Q: What does PET-OMat-S (machine-learned potential) give for WIr$_5$ in Amm2?
A: The ΔH$_f$ is -0.2 eV/atom.

Q: What does DFT-LDA give for cubic BaZrO$_3$ in Pm$\bar{3}$m (-3% biaxial strain in the (110) plane, other dimensions held)?
A: The electron band mass is 0.46 m0.

Task: estimate the rMS-RPBEl result for Mg3Au4Ga in P4/mmm.
Answer: density of states within about 0.2 eV of the Fermi energy 0.280 states/eV per atom

Q: What does PET-OMat-S (machine-learned potential) give for W$_2$Hf$_3$C$_5$ in R$\bar{3}$m?
A: The cell volume per atom is 12 Å³ per atom.